1. YRh2B2 (yttrium rhodium boride) [#139]: r2SCAN ρλ product along the least favorable axis 17.5 ×10⁻¹⁶ Ω m²